Simulation summary

r²SCAN run on Zn₂PtMgAc [Imm2] finished: density of states at the Fermi energy = 0.53 per eV per atom
r²SCAN run on Al₂Ag₉Sr [I4₁/amd] finished: magnitude of the Al quadrupole coupling constant = 3.91 MHz, highest NQR transition frequency for Al = 1.06 MHz
HSE06 run on BiCd₂O₆As [Cmc2₁] finished: theoretical direct band gap = 3.75 eV, bandgap calculated with spin–orbit coupling (SOC) = 3.70 eV, theoretical minimum direct band gap with spin-orbit coupling = 3.74 eV
r²SCAN run on ordered SrGa₀.₂₅Al₀.₇₅ [Pmm2] finished: absorptive part of the interband relative permittivity at 0.5 eV = 23, absorptive part of the interband relative permittivity at 0.75 eV = 17, absorptive part of the interband relative permittivity at 1 eV = 18, absorptive part of the interband relative permittivity at 1.25 eV = 21, absorptive part of the interband relative permittivity at 1.5 eV = 15, absorptive part of the interband relative permittivity at 2 eV = 11
r²SCAN run on Sc₂La₂BaO₇ [P4₂/mnm] finished: n(Ba 5p) per atom summed over filled states = 5.9, VBM-referenced center of mass of the occupied Ba 5p partial DOS = -10.63 eV, n(La 5d) per atom summed over filled states = 1.2, VBM-referenced center of mass of the occupied La 5d partial DOS = -1.91 eV, n(La 4f) per atom summed over filled states = 0.2, VBM-referenced center of mass of the occupied La 4f partial DOS = -1.09 eV
r2SCAN+rVV10 run on C₂₈H₃₂NiP₂S₂ [P1̄] finished: mean Bader basin volume V_Bader of Ni = 14.4 Å³, mean Bader basin volume V_Bader of C = 11.7 Å³, mean Bader basin volume V_Bader of P = 10.4 Å³, mean Bader basin volume V_Bader of H = 6.6 Å³, mean Bader basin volume V_Bader of S = 25.2 Å³
r²SCAN run on VTi₄H₁₀ [I4/m] finished: 400–700 nm absorption cross section per volume of a sphere in water in the small-particle limit = 20 μm²/μm³, 700–1350 nm absorption cross section per volume of a sphere in water in the small-particle limit = 5.6 μm²/μm³
r²SCAN run on BiGaPd₅ [P4/mmm] finished: resistivity–mean free path product along the worst axis = 32.6 ×10⁻¹⁶ Ω m²
r²SCAN run on TiTa3Fe8 [R3m] finished: density of states at the Fermi energy = 0.88 per eV per atom
r2SCAN+rVV10 run on SnLaTe [P4/nmm], 119Sn Mössbauer spectroscopy finished: tin isomer shift referenced to SnO₂ or CaSnO₃ = 2.22 mm/s, quadrupolar splitting for Sn = 2.03 mm/s, EFG tensor eigenvalue V_zz for Sn = -24.5 ×10²¹ V/m², η_Q(Sn) = 0.00
r²SCAN run on Al₄Ra [I4/mmm] finished: 400–700 nm absorption cross section per volume of a sphere in water in the small-particle limit = 9.2 μm²/μm³, 700–1350 nm absorption cross section per volume of a sphere in water in the small-particle limit = 4.4 μm²/μm³
r²SCAN run on Sn₃Mg₂O₈ [P6₃mc] finished: elastic tensor component C11 = 298 GPa, elastic tensor component C12 = 118 GPa, elastic tensor component C13 = 78.0 GPa, elastic tensor component C33 = 143 GPa, elastic tensor component C44 = 44.6 GPa
r2SCAN+rVV10 run on Te₂O₃F₂ [P1̄] finished: elastic tensor component C24 = -0.1 GPa, elastic tensor component C25 = -5.2 GPa, elastic tensor component C26 = -0.4 GPa, elastic tensor component C34 = 8.3 GPa, elastic tensor component C35 = -5.7 GPa, elastic tensor component C36 = 2.0 GPa
HSE06 run on PdTl₃Na₃O₈ [R3̄m] finished: theoretical bandgap energy = 2.32 eV
r²SCAN run on BaFe4As12 [Im-3] finished: n(As 4p) per atom summed over filled states = 3.5, occupied As 4p band centre relative to E_F = -3.63 eV
r²SCAN run on HfZn2Ga [P4/mmm] finished: EFG tensor eigenvalue V_zz for Hf = 0.99 ×10²¹ V/m², η_Q(Hf) = 0.00, magnitude of the Hf quadrupole coupling constant = 80.7 MHz, highest NQR transition frequency for Hf = 17.3 MHz, EFG tensor eigenvalue V_zz for Zn = 4.96 ×10²¹ V/m², η_Q(Zn) = 0.18